Computed values

Formula & Space group & Case & Theory & Calculated E_gap [eV] \\
\hline
AgSr5O6(010) surface & C2/m, No. 12 & film 5.3 angstroms in thickness & HSE06 & 0.00 \\
Y2Sc4InGaC2 & I4/mmm & - & PBEsol & 0.00 \\
BaSr2Te3 & C2/c & - & HSE06 & 2.41 \\
Fe5Pt2PdNi2 & Pmmm & (110) surface, 4.3 Å film & PBEsol & 0.00 \\